Computed values

Q: What does r2SCAN molecular dynamics give for the recoil ejection of Mo from the surface of S-modified Mo(100) (2.5 S nm⁻² added to the bare surface) (θ = 0° kick along the outward normal to Mo, anchored by 9 Mo-Mo and 1 Mo-S bonds, 0.98 Å below the highest atom, 0.79 nm² cell, 0 K) (remark: this method missed its lab check on differences between elements' cohesive energies)?
A: The threshold recoil energy is 6.86 eV and the ratio of the threshold recoil energy to the frozen-atom removal energy is 1.04.

Q: What does r2SCAN molecular dynamics give for the recoil ejection of MgF from the surface of initially clean MgO(100) in which O is replaced by 2 F, 0.7 per square nanometre (kick along the outward surface normal applied to MgF as a unit, bridging ligands included, 4 Mg-O, 1 Mg-F and 1 F-Mg surface bonds, Mg 1.41 Å beneath the topmost atom, 1.41 nm² supercell, T = 0 K) (remark: not checked against measurements; the threshold for a recoil of one of its atoms alone could be quite different)?
A: The threshold recoil energy is 11.4 eV and the ratio of the threshold recoil energy to the frozen-atom removal energy is 1.25.

Q: What does r2SCAN molecular dynamics give for the recoil ejection of O from the surface of fluorinated monoclinic HfO2(-111), with 18.3 F per nm² (kick along the outward normal to the O atom, which has 4 O-Hf bonds to the surface and lies 2.94 Å below the highest atom, 1.31 nm² cell at 0 K) (remark: not checked against measurements; it probably has to squeeze past another atom)?
A: The threshold recoil energy is 18.6 eV and the ratio of the threshold recoil energy to the frozen-atom removal energy is 1.93.

Task: estimate the r2SCAN molecular dynamics result for the recoil ejection of S from the surface of S-modified Cu(110) (1.4 S nm⁻² added to the bare surface) (outermost S atom with 5 S-Cu bonds to the surface, recoil along the outward surface normal, 0.72 nm² cell, 0 K) (remark: this method missed its lab check on differences between elements' cohesive energies).
Answer: threshold recoil energy 5.48 eV and ratio of the threshold recoil energy to the frozen-atom removal energy 1.05

Task: estimate the r2SCAN molecular dynamics result for the recoil ejection of SiHCl2 from the surface of Si(110) surface capped with one H per outermost atom and then modified by adding HCl at an areal density of 4.8 nm⁻² (1.25 nm² cell, 0 K, initial velocity along the outward normal given to the whole SiHCl2 unit, which is anchored by 1 Si-Si bond and whose Si sits 1.91 Å below the top atom) (remark: this method missed its lab check on differences between elements' cohesive energies; may be off, as the trajectory didn't conserve energy well; the threshold for a recoil of one of its atoms alone could be quite different).
Answer: threshold recoil energy 4.74 eV and ratio of the threshold recoil energy to the frozen-atom removal energy 1.65

Q: What does r2SCAN molecular dynamics give for the recoil ejection of CH from the surface of diamond(100)-(2×1), with one H on each dimer atom (center-of-mass impulse on CH along the outward normal, with its C atom 1.01 Å below the highest atom and 3 C-C bonds to the substrate, cell area 1.01 nm², T = 0 K) (remark: this method missed its lab check on differences between elements' cohesive energies; the threshold for a recoil of one of its atoms alone could be quite different)?
A: The threshold recoil energy is 15.3 eV and the ratio of the threshold recoil energy to the frozen-atom removal energy is 1.32.

Task: estimate the r2SCAN molecular dynamics result for the recoil ejection of F from the surface of fluorinated bixbyite In2O3(111), with 3.4 bridging F per nm² (kick 50° from the outward normal at a random open azimuth to the F atom, which has 2 F-In bonds to the surface and is outermost, 1.78 nm² cell at 0 K) (remark: not checked against measurements; a weaker kick sends it skimming sideways, and might free it in the end).
Answer: threshold recoil energy 9.35 eV and ratio of the threshold recoil energy to the frozen-atom removal energy 1.80

Task: estimate the r2SCAN molecular dynamics result for the recoil ejection of Al from the surface of rearranged form of amorphous Al2O3 with F (kick along the outward normal to the Al atom, which has 3 Al-O and 1 Al-F bonds to the surface and lies 2.74 Å below the highest atom, 1.11 nm² cell at 0 K) (remark: not checked against measurements; it probably comes clear as an ion, and the cost of making it neutral is counted; a learned potential made the glass).
Answer: threshold recoil energy 20.2 eV and ratio of the threshold recoil energy to the frozen-atom removal energy 1.18

Task: estimate the r2SCAN molecular dynamics result for the recoil ejection of MoO from the surface of monolayer of MoS2, then modified (S replaced by 2 O: 8.6 per nm²) (kick along the outward surface normal applied to MoO as a unit, bridging ligands included, 3 Mo-S, 3 Mo-O and 1 O-Mo surface bonds, Mo 3.35 Å beneath the topmost atom, 1.40 nm² supercell, T = 0 K) (remark: not checked against measurements; the threshold for a recoil of one of its atoms alone could be quite different).
Answer: threshold recoil energy (at which the Mo leaves as MoO2) 11.7 eV

Task: estimate the r2SCAN molecular dynamics result for the recoil ejection of AlBr from the surface of Br-modified Al(110) (2.2 Br nm⁻² added to the bare surface) (center-of-mass impulse on AlBr along the outward normal, with its Al atom 2.31 Å below the highest atom and 7 Al-Al bonds to the substrate, cell area 0.90 nm², T = 0 K) (remark: this method missed its lab check on differences between elements' cohesive energies; the threshold for a recoil of one of its atoms alone could be quite different).
Answer: threshold recoil energy 2.72 eV and ratio of the threshold recoil energy to the frozen-atom removal energy 1.12

Q: What does r2SCAN molecular dynamics give for the recoil ejection of Cl from the surface of amorphous InGaZnO4 slab, bare before 0.9 HCl per nm² were added (outermost Cl atom with 2 Cl-Zn bonds to the surface, recoil along the outward surface normal, 1.16 nm² cell, 0 K) (remark: not checked against measurements; the fragment may still share charge with the slab where its flight was stopped; not converged with the k-mesh; a learned potential made the glass)?
A: The threshold recoil energy is 4.74 eV and the ratio of the threshold recoil energy to the frozen-atom removal energy is 1.01.

Q: What does r2SCAN molecular dynamics give for the recoil ejection of Cl from the surface of Cl-modified Ru(0001) (15.9 Cl nm⁻² added to the bare surface) (outermost Cl atom with 1 Cl-Ru bond to the surface, recoil along the outward surface normal, 0.76 nm² cell, 0 K) (remark: this method missed its lab check on differences between elements' cohesive energies; may be off, as the trajectory didn't conserve energy well)?
A: The threshold recoil energy is 3.41 eV and the ratio of the threshold recoil energy to the frozen-atom removal energy is 1.26.

Q: What does r2SCAN molecular dynamics give for the recoil ejection of H from the surface of (10-10) surface of AlN with one OH bonded to each surface Al and one H bonded to each surface N (outermost H atom with 1 H-O bond to the surface, recoil along the outward surface normal, 0.93 nm² cell, 0 K) (remark: not checked against measurements)?
A: The threshold recoil energy is 6.25 eV and the ratio of the threshold recoil energy to the frozen-atom removal energy is 1.13.

Q: What does r2SCAN molecular dynamics give for the recoil ejection of TiO from the surface of initially bare TiN(100), then modified (N replaced by 2 O: 5.6 per nm²) (kick along the outward normal to the group TiO as a whole with ligands that it shared with its neighbours, which has 1 Ti-N, 3 Ti-O and 1 O-Ti bonds to the surface and whose Ti is outermost, 0.71 nm² cell at 0 K) (remark: not checked against measurements; the threshold for a recoil of one of its atoms alone could be quite different)?
A: The threshold recoil energy is 13.1 eV and the ratio of the threshold recoil energy to the frozen-atom removal energy is 1.02.